formula & case & functional & remark & ¹⁷O QCC (C_Q) [MHz] \\
\hline
glassy InGaZnO$_4$ & O atom (bonded to 1 In, 1 Ga and 1 Zn; 3.05 Å from the defect) at interstitial H (charge -1; as H on metal; nearest metals Ga at 1.8 Å, In at 1.9 Å, Ga at 2.7 Å, Zn at 3.0 Å and In at 3.1 Å) & HSE06 on r2SCAN geometries & such values missed their lab check; a learned potential made the glass; usually not the lowest form at this charge & 6.36 \\